Computed values

| Crystal | Symmetry | System | Method | Density of states within about 0.4 eV of the Fermi energy [states/eV per atom] | E<sub>strain</sub> [meV per atom] | σ (uniaxial, tension positive) [GPa] |
|---|---|---|---|---|---|---|
| TiRu<sub>2</sub>IrO<sub>8</sub> | No. 10 | +1.6% uniaxial strain along [100] | PBE | 0.603 | 1.008 | 1.960 |